Computed values

Formula; Symmetry; Theory; Result
YIr2CuB; P4/mmm; r²SCAN; "Fermi-level density of states g(EF) in the presence of SOC 0.15 per eV per atom; cohesive energy per atom with spin-orbit coupling (SOC) 5.94 eV per atom"
Mg2Ni2Sn; Immm; r²SCAN; Fermi-level density of states g(EF) in the presence of SOC 0.42 per eV per atom
Ba2NiPdSb2; P-6m2; r2SCAN+rVV10; Fermi-level density of states g(EF) in the presence of SOC 0.63 per eV per atom
FeTaSe4; P2/m; r2SCAN+rVV10; Fermi-level density of states g(EF) in the presence of SOC 0.22 per eV per atom